Computed values

Task: estimate the DFT (PBEsol) result for ZnBe2 (space group C2/c, monoclinic).
Answer: average distance between Be and its 12 nearest neighbours 2.412 Å and average distance between Zn and its 12 nearest neighbours 2.421 Å